a-HfO2 with OH coverage of 6.7 nm⁻², F atom (bonded to B, and to Hf of the surface) of intact adsorbed BF3, coverage 0.84 per nm² by PBEsol ΔSCF on r²SCAN+rVV10 geometries (remark: not checked against measurements; one small patch, and a learned potential made the glass; a bond of the surface opens) => F 1s XPS chemical shift referenced to the F atom bonded to B in the free BF3 molecule -4.14 eV
amorphous SiO2 with a surface Si-CH3 density of 4.1 nm⁻², F atom (in C5H2F6O2; bonded to C; one of 6 alike) of reacted hexafluoroacetylacetone (enol) (turned into C6H5F6O2 (with CH3 from the slab, on Si)), coverage 0.69 per nm² by HSE06 ΔSCF on r²SCAN+rVV10 geometries (remark: not checked against measurements; one small patch, and a learned potential made the glass; other products may be lower) => ΔE_B(F 1s) vs. Hhfac(g) (F bound to C, 1.34 Å from its heavy neighbor) -1.38 eV
a-Al2O3 with OH coverage of 7.2 nm⁻², F atom (in a molecule with no bond to the surface; bonded to C; one of 3 alike) of intact adsorbed CF3COOH, coverage 0.90 per nm² by HSE06 ΔSCF on r²SCAN+rVV10 geometries (remark: not checked against measurements; one small patch, and a learned potential made the glass; the surface is metastable, as it has a lower form; at best metastable, as a reacted form is lower) => F 1s XPS chemical shift referenced to the F atom bonded to C in the free CF3COOH molecule -0.99 eV
(2×2)-O_fcc/Ir(111) at θ_O = 0.25, F atom (bonded to C; one of 6 alike) of intact adsorbed hexafluoroacetylacetone (enol), coverage 0.98 per nm² by RPBE ΔSCF on r²SCAN+rVV10 geometries (remark: not checked against measurements; a bond of the surface opens) => core-level F 1s binding-energy shift (relative to F bonded to C in gaseous Hhfac, 1.34 Å from its heavy neighbour, after adding the adsorbate-free surface's work function) -1.94 eV